{"formula": "monoclinic AlGa3Se2S2", "sg": "Pm", "xc": "rVV10", "average volume per atom [Å^3/atom]": 24.1}
{"formula": "hexagonal barium nickelate (BaNiO3)", "sg": "P63mc", "case": "under uniaxial strain of +1.5% in the [11-20] direction", "xc": "r2SCAN", "remark": "doubtful", "strain energy per atom [meV atom⁻¹]": 1.282, "uniaxial stress (tension positive) [GPa]": 2.045}